bare (0001) face of ruthenium, Hf(NO3)4 adsorbed on a full inhibitor layer of acetic acid (bound by AcOH → C2H3O2* + ½ H2; 7.6 per nm²), less one molecule per cell,, in-plane cell area 1.57 nm² / r2SCAN+rVV10 (remark: not checked against measurements; the adsorbed precursor has a lower state, perhaps behind a barrier; the adsorbed precursor is ionized, so this holds only at about one per cell) / molecular adsorption energy, E(surface + molecule) − E(surface) − E(molecule) -0.81 eV
F atom elimination from C2F5CH2OH upon gas-phase electron capture to leave the CF3CFCH2OH⁻ anion, parent molecule: 2,2,3,3,3-pentafluoro-1-propanol / PBE0-D3(BJ)//ωB97X-D3(BJ) (remark: not checked against measurements) / thermodynamic energy threshold E_thr at 0 K 3.18 eV